Computed values

[MGGAC] trigonal Au1 Ir1 Rh1 Zn3 Zr3 (space group No. 143), Cd atom occupying a Zn lattice site (CdZn), 1 of 9 replaced: electronic DOS in a window of about ±0.4 eV centered on the Fermi energy = 0.591 states/eV per atom
[PBEsol+DMFT] rhombohedral Fe1 La2 Li1 O6 (space group No. 148), Si atom occupying a Fe lattice site (SiFe), 1 of 4 replaced (remark: not the ground state): largest paramagnetic-state d-shell local moment at long times = 2.782 μ_B, largest instantaneous d-shell moment m_inst = 3.061 μ_B
[PBEsol] tetragonal C2 Si1 Ti1 (space group No. 115): lowest zone-center optical phonon frequency (negative if imaginary) = 136.0 1/cm
[PET-OMat-S (machine-learned potential)] half-Heusler NiMnSb, neutral vacant Ni site (VNi), supercell size: 24 atoms, reference: pure elements: ΔE_f = 1.25 eV